{"compound": "the gas-phase dissociative electron attachment e⁻ + AlH(OtBu) → Al(OtBu) + H⁻", "method": "CCSD(T)//ωB97X-D3(BJ)", "remark": "not checked against measurements", "E_th (thermochemical, 0 K) [eV]": 0.68}